Computed values

DFT (LDA) predicts that NbNaCs₂Se₄ [#121] has a theoretical minimum direct energy gap of 1.663 eV. hybrid DFT (HSE06) gives ZnPb₃STe₂Se [#6] a nearest-neighbor distance averaged over Te atoms of 2.760 Å and a nearest-neighbor distance averaged over Se atoms of 2.481 Å. PET-OMat-S (machine-learned potential) gives TiSi₂C₃ [#156] a Voigt–Reuss–Hill shear modulus of 84.67 GPa, an E_Hill of 220.2 GPa, an elastic tensor component C11 of 365.1 GPa, an elastic tensor component C12 of 100.8 GPa, an elastic tensor component C13 of 80.76 GPa and an elastic tensor component C33 of 399.9 GPa. PBEsol+DMFT gives Cu₃CdRh₂ [#65] (keeping the Rh₂CdZn₃ lattice) a highest long-lived on-site d-electron moment in the paramagnetic (PM) phase of 0.218 Bohr magnetons, a maximum instantaneous local moment of a d shell of 1.166 Bohr magnetons and a quasiparticle mass enhancement of 1.270. PBEsol+SOC predicts that Fe₃Pt [#166] has a magnetic moment per atom of 2.10 Bohr magnetons per atom. Experimentally, Fe3Pt (Cu3Au type, Pm-3m) has a saturation moment per atom of 2.24 μB (0 K, ordered state). r²SCAN+D3(BJ) predicts that ordered Hf₀.₅Ti₀.₅S₂ [#164] ((0001) plane strained biaxially by +2.4%) has a unit-cell edge length a of 3.607 Å, a c of 11.41 Å, a crystallographic density Dx of 4.579 g/cc, an average nearest-neighbor distance of 2.499 Å, a shortest center-to-vertex distance in the Hf coordination polyhedron of 2.531 Å and a longest Hf bond length in the first coordination shell of 2.531 Å. EAM (force field) gives Al₂CuPt₃ [#156] (keeping the Ag₃CuAl₂ lattice) (remark: without LO-TO splitting) an ω_max(Γ) of 228 cm^-1. r²SCAN+D3(BJ) predicts that GaIn₃Se₂S₂ [#160] (uniaxial strain ε = +3% along [11-20]) has a strain energy of 4.985 meV per atom and a uniaxial stress (tension positive) of 1.958 GPa. DFT (PBEsol) predicts that SrCaICl₃ [#160] has an εs of 8.2. DFT (PBEsol) gives ZrMgNa₂Se₄ [#10] (ε_biax = +1% in the (010) plane, all other strains zero) a theoretical band gap of 0.63 eV. hybrid DFT (HSE06) predicts that ScAg₂Ge [#123] has a min. optical phonon freq. at Γ (imag. as negative) of 61.10 cm^-1. DFT (r2SCAN) predicts that LaGd2In [P4/mmm] (remark: not the ground state; without LO-TO splitting) has an ω_max(Γ) of 116 cm^-1. HSE12s gives η-Sn₄Au [#68] (remark: without LO-TO splitting) an ω_max(Γ) of 141 cm^-1. DFT (r2SCAN) gives LaIr2B2C [I4/mmm] a min. optical phonon freq. at Γ (imag. as negative) of 100.6 cm^-1. DFT (r2SCAN) predicts that ordered ScP₀.₂₅As₀.₇₅ [#65] (uniaxial strain ε = -1.5% along [010]) has a volume per atom of 19.9 Å^3/atom. DFT (LDA) predicts that AlAgMg₂Te₄ [#121] has an electron effective mass m* of 0.14 mₑ. r²SCAN-L predicts that Ga₄C₃ [#166] has an electron effective mass m* of 0.21 mₑ. PBEsol on HSE06 bands+SOC predicts that rock-salt aluminum nitride (uniaxial strain ε = -0.8% along [111]) has a directionally averaged electron mobility at 300 K of 731.7 cm²/Vs, an electron mobility along the stress direction at 300 K of 591.9 cm²/Vs, an average μe perpendicular to the stress direction at T = 300 K of 801.7 cm²/Vs, a μh (300 K, directional average) of 136.4 cm²/Vs, a hole mobility parallel to the applied stress at 300 K of 311.9 cm²/Vs and an average μh normal to the stress axis at 300 K of 48.74 cm²/Vs. Experimentally, unstrained AlN (P63mc) has an electron mobility of 426 cm²/(V s). Experimentally, unstrained AlN (wurtzite, P63mc) has a hole mobility of 14 cm²/(V s) (highest value). PET-OMAD-S (machine-learned potential) predicts that Cu3Au-type Ir₃Zr has a Voigt–Reuss–Hill shear modulus of 150.2 GPa, an E_Hill of 378.4 GPa, an elastic tensor component C11 of 404.1 GPa, an elastic tensor component C12 of 191.8 GPa, an elastic tensor component C44 of 189.4 GPa and a Poisson's ratio νH in the Hill approximation of 0.260. hybrid DFT (HSE06) predicts that Mn2FeIn [F-43m] (remark: not the ground state; doubtful) has a min. optical phonon freq. at Γ (imag. as negative) of 129.0 cm^-1. MACE-MPA-0 (machine-learned potential) gives RbTlO [R3m] an elastic tensor component C44 of 7.15 GPa, a Poisson's ratio νH in the Hill approximation of 0.321, a longitudinal acoustic velocity (polycrystalline average) of 2.438 km/s, an aggregate shear-wave velocity VS of 1.251 km/s and an elastic Debye temperature θD of 142.0 K. DFT (PBEsol) gives AlGeP [#160] a bulk modulus K of 79 GPa. DFT (r2SCAN) predicts that ScYSrTe₄ [#10] has a formation energy of -1.70 eV atom⁻¹. DFT (r2SCAN) gives AgPtNiZn [I-4m2] a crystallographic density Dx of 12.63 g/cc, an average nearest-neighbor distance of 2.707 Å, a unit-cell edge length a of 3.831 Å, a c of 7.651 Å and a mean distance between the silver site and the 12 closest atoms of 2.708 Å.